Dy₂IrRu₃Si₄ [C222, No. 21]
functional: DFT (PBEsol)
net magnetic moment μ: 0.9 μB per atom

UCrO₄ [P2₁/c, No. 14], (001) slab, 8.0 Å film
functional: DFT (r2SCAN)
remark: doubtful
net magnetic moment μ: 0.6 μB per atom

PVS₄ [C2/m, No. 12], sheet, 2 layers
functional: HSE12s
net magnetic moment μ: 0.3 μB per atom

Fe₈Co₂Si [C2/m, No. 12]
functional: OFR2
net magnetic moment μ: 2.0 μB per atom

Sc₃VO₆ [R3, No. 146]
functional: hybrid DFT (HSE06)
net magnetic moment μ: 0.2 μB per atom

NiGaF₆ [R-3, No. 148], (10-10) slab, 4.2 Å film
functional: DFT (PBEsol)
net magnetic moment μ: 0.3 μB per atom

NiC₄N₂H₈O₄ [C2/m, No. 12], sheet, 1 layer
functional: hybrid DFT (HSE06)
net magnetic moment μ: 0.1 μB per atom

BaCo2F6 [P-31m], (11-20) surface, 5.3 Å film
functional: DFT (r2SCAN)
net magnetic moment μ: 0.7 μB per atom

FeCo₄Ni₄ [I4/mmm, No. 139]
functional: rev-vdW-DF2
net magnetic moment μ: 1.3 μB per atom

PuBr₃ [P6₃/m, No. 176]
functional: DFT (r2SCAN)
net magnetic moment μ: 1.2 μB per atom

BaLaNiRuO₆ [I-4, No. 82], (100) slab, 8.3 Å film
functional: DFT (r2SCAN)
net magnetic moment μ: 0.5 μB per atom

IrRh₂Co₅ [I4/mmm, No. 139]
functional: DFT (r2SCAN)
net magnetic moment μ: 1.6 μB per atom

Fe₆PtPdNi₂ [P4mm, No. 99], (110) slab, 7.5 Å film
functional: DFT (r2SCAN)
net magnetic moment μ: 2.0 μB per atom

TiNb₂Ga₂, (100) film, about 14 Å thick (on the ordered crystal's own axes), with Al for the outermost Ga
functional: DFT (PBEsol)
net magnetic moment μ: 0.1 μB per atom

Mn₂Pd₄InBi [C2/m, No. 12]
functional: DFT (r2SCAN)
net magnetic moment μ: 1.1 μB per atom

EuCoGe₃ [I4mm, No. 107], (100) slab, 4.2 Å film
functional: hybrid DFT (HSE06)
remark: doubtful
net magnetic moment μ: 1.8 μB per atom

HfVO₄ [P2₁/c, No. 14], (010) slab, 7.7 Å film
functional: DFT (PBEsol)
net magnetic moment μ: 0.1 μB per atom

Cr₄CuTe₈ [F-43m, No. 216]
functional: vdW-DF-C09
net magnetic moment μ: 0.8 μB per atom

RuIrCo₃, (010) film, about 7 Å thick (on the ordered crystal's own axes), with Rh for the outermost Co
functional: DFT (PBEsol)
net magnetic moment μ: 0.3 μB per atom

Mn₂Bi₃, (0001) film, about 9 Å thick
functional: DFT (r2SCAN)
net magnetic moment μ: 1.5 μB per atom

TlMnSbI₆ [P312, No. 149], (11-20) slab, 11.3 Å film
functional: r2SCAN+rVV10
net magnetic moment μ: 0.6 μB per atom

Ti4Fe5Ga [P4/mmm], (110) surface, 6.2 Å film
functional: DFT (PBEsol)
net magnetic moment μ: 0.3 μB per atom

WCoPt₂ [I4/mmm, No. 139], (100) slab, 3.8 Å film
functional: DFT (r2SCAN)
net magnetic moment μ: 0.5 μB per atom

Ca₃CoMnO₆ [R-3c, No. 167]
functional: hybrid DFT (HSE06)
net magnetic moment μ: 0.5 μB per atom